Q: What does vdW-DF3-opt2 give for Zn2P2Se6 in No. 12?
A: The net magnetic moment μ is 0.00 Bohr magnetons per atom.

Q: What does r²SCAN give for BaPdP in No. 194?
A: The net magnetic moment μ is 0.00 Bohr magnetons per atom.

Q: What does r2SCAN+rVV10 give for K3SnS3 in No. 148?
A: The net magnetic moment μ is 0.00 Bohr magnetons per atom.

Task: estimate the r²SCAN result for NbON in No. 12.
Answer: net magnetic moment μ 0.00 Bohr magnetons per atom

Q: What does r2SCAN+rVV10 give for Li4IrPdPt2 in No. 187?
A: The net magnetic moment μ is 0.00 Bohr magnetons per atom.

Q: What does r²SCAN give for Cs2HfF6 in P-3m1?
A: The net magnetic moment μ is 0.00 Bohr magnetons per atom.

Q: What does r²SCAN give for OsGe2 in C2/m?
A: The net magnetic moment μ is 0.00 Bohr magnetons per atom.

Q: What does r²SCAN give for HfCoSi in No. 62?
A: The net magnetic moment μ is 0.27 Bohr magnetons per atom.

Task: estimate the r²SCAN result for K3PdC2 in P-31m.
Answer: net magnetic moment μ 0.00 Bohr magnetons per atom

Task: estimate the r²SCAN result for NaCa3Rh3H12 in No. 166.
Answer: net magnetic moment μ 0.00 Bohr magnetons per atom

Q: What does r2SCAN+rVV10 give for Tl2HgBr4 in No. 4?
A: The net magnetic moment μ is 0.00 Bohr magnetons per atom.

Task: estimate the r2SCAN+rVV10 result for Cs2ZnOs(CN)6 in No. 225.
Answer: net magnetic moment μ 0.00 Bohr magnetons per atom